| formula | space group | case | functional | remark | result |
|---|---|---|---|---|---|
| barium hafnium sulfide (Ba₂HfS₄) | #139 | +1.5% biaxial strain in the (100) plane, other dimensions held | PBE | doubtful | minimum first-shell coordination distance d_min of Ba 3.151 Å |
| barium strontium titanium oxide (BaSrTi₂O₆) | #6 | - | PBE | - | minimum first-shell coordination distance d_min of Ba 2.793 Å; largest Ba–ligand distance in the first coordination shell 3.023 Å |